{"compound": "second transition state in the aqueous cleavage of the Si-O bond of Si(OH)-O at a corner of the cube Si8O12, whose other corners bear H (a cluster model of SiO2) by F⁻", "system": "3 further explicit waters, etchant at 1 mol/L, associative path; at this point: Si-O breaks", "method": "B3LYP-D4/C-PCM", "Si(central)–O(leaving) bond length [Å]": 2.352, "abs(ν_imag) [1/cm]": 180}
{"compound": "α-aluminum trifluoride", "space_group": "R-3c, #167", "system": "point defect Si_{Al}", "method": "HSE", "remark": "this method missed its lab check", "highest stable charge state [e]": 1, "q_min (lowest stable charge state) [e]": -1}